Calculated properties

| compound | space group | method | result |
|---|---|---|---|
| Zr3TaC2N2 | R-3m | r²SCAN | real part of the relative permittivity at 633 nm -7.1; absorptive part ε2 of the complex permittivity for 633 nm light 2.9 |
| monoclinic LiO12P3V2 | - | r²SCAN+U | nearest-neighbour P–O distance 1.51 Å; nearest-neighbour V–O distance 1.80 Å; nearest-neighbour Li–O distance 1.92 Å |